Simulation summary

1. gas-phase ion-pair dissociation e⁻ + IrF₂Cl → IrFCl⁺ + F⁻ + e⁻: PBE0-D3(BJ)//ωB97X-D3(BJ) (remark: not checked against measurements) thermodynamic threshold (T = 0 K) 10.12 eV
2. dissociative electron attachment to gas-phase RhO(OH) forming OH⁻ and RhO: B2GP-PLYP-D3(BJ)//ωB97X-D3(BJ) (remark: not checked against measurements) thermodynamic threshold (T = 0 K) 1.32 eV
3. loss of Br⁻ from IrCl₂Br on gas-phase electron attachment to leave neutral IrCl₂: CCSD(T)//ωB97X-D3(BJ) (remark: not checked against measurements) thermodynamic threshold (T = 0 K) -1.29 eV
4. gas-phase dissociative ionization e⁻ + InMe2(iPr) → InMe(iPr)⁺ + CH3 + 2 e⁻: r2SCAN-D4//ωB97X-D3(BJ) (remark: not checked against measurements) thermodynamic threshold (T = 0 K) 8.11 eV
5. gas-phase dissociative electron attachment e⁻ + MoOCl(OMe) → MoO(OMe) + Cl⁻: ωB97M-V//ωB97X-D3(BJ) (remark: not checked against measurements) thermodynamic threshold (T = 0 K) 0.76 eV
6. formation of the Rh(CO)⁺/NO⁻ ion pair in electron collisions with free Rh(CO)(NO) molecules: ωB97M-V//ωB97X-D3(BJ) (remark: not checked against measurements; unsure, as CCSD(T) disagrees) thermodynamic threshold (T = 0 K) 9.33 eV
7. gas-phase reaction e + Hf(NH₃) → Hf⁺ + NH₃ + 2e: r2SCAN-D4//ωB97X-D3(BJ) (remark: not checked against measurements; an atom's spin-orbit lowering may be too small) thermodynamic threshold (T = 0 K) 7.26 eV
8. electron-impact ion-pair formation from gas-phase Al(SH) giving Al⁺ + SH⁻: CCSD(T)//ωB97X-D3(BJ) (remark: not checked against measurements) thermodynamic threshold (T = 0 K) 7.61 eV
9. electron ionization of gaseous FeF₂(CO) with neutral loss of FeF₂ to leave CO⁺ and 2 free electrons: ωB97M-V//ωB97X-D3(BJ) (remark: not checked against measurements) thermodynamic threshold (T = 0 K) 14.63 eV
10. electron-induced breakup of a free Sb(SH) molecule into atomic antimony, the SH⁺ cation and 2 outgoing electrons: CCSD(T)//ωB97X-D3(BJ) (remark: not checked against measurements) thermodynamic threshold (T = 0 K) 12.58 eV
11. SOBr⁺ + O + 2e⁻ channel in electron ionization of gaseous SO₂Br: B2GP-PLYP-D3(BJ)//ωB97X-D3(BJ) (remark: not checked against measurements) thermodynamic threshold (T = 0 K) 12.99 eV
12. the gas-phase dissociative electron attachment e⁻ + MoCl(CO)4 → Mo(CO)4 + Cl⁻: ωB97M-V//ωB97X-D3(BJ) (remark: not checked against measurements) thermodynamic threshold (T = 0 K) -0.32 eV
13. gas-phase dissociative electron attachment e⁻ + ZrCl2(OMe) → ZrCl2⁻ + OCH3: CCSD(T)//ωB97X-D3(BJ) (remark: not checked against measurements) thermodynamic threshold (T = 0 K) 3.82 eV
14. the gas-phase dissociative electron attachment e⁻ + Si(NMe2)(OH) → Si(NMe2) + OH⁻: ωB97M-V//ωB97X-D3(BJ) (remark: not checked against measurements) thermodynamic threshold (T = 0 K) 3.50 eV
15. gas-phase dissociative electron attachment e⁻ + GaMe3(PMe3) → GaMe3⁻ + PMe3: r2SCAN-D4//ωB97X-D3(BJ) (remark: not checked against measurements) thermodynamic threshold (T = 0 K) 0.86 eV
16. gas-phase dissociative ionization e⁻ + MgCl(NMe2) → Mg(NMe2) + Cl⁺ + 2 e⁻: ωB97M-V//ωB97X-D3(BJ) (remark: not checked against measurements) thermodynamic threshold (T = 0 K) 17.89 eV